bare W(110) versus amorphous Si3N4 with 4.3 NH2 and 4.3 NH per nm², initial uptake of dichlorobis(cyclopentadienyl)hafnium after the inhibitor aniline (100 Pa; a layer with a one-molecule gap in each cell wherever it stays), precursor at 10 Pa | transition-state theory on optB88-vdW//r2SCAN+rVV10 (no better than guessing on published processes) (remark: r2SCAN+rVV10 missed its lab check on sticking probabilities; first steps on ideal surfaces, not a film's selectivity; one patch of a glass that a learned potential made; the limits are for a further step that takes 1 s or no time; the reference surface relaxed to a lower form; the slab has a lower form; this approach missed its lab check on selectivity; uptake on W(110) may be too high) | lower limit of log10 of the uptake rate on W(110) over that on Si3N4 (250 °C): 2.5 | lower limit of log10 of the uptake rate on W(110) over that on Si3N4 (350 °C): -0.1 | upper limit of log10 of the uptake rate on W(110) over that on Si3N4 (250 °C): 5.6 | upper limit of log10 of the uptake rate on W(110) over that on Si3N4 (350 °C): 5.6